## TiRu2P3 (space group C2/m)
r²SCAN+rVV10 results
calculated band gap: 0.00 eV

## BiGaO3 (space group #161)
DD-r²SCANH with spin-orbit coupling results
calculated band gap: 4.39 eV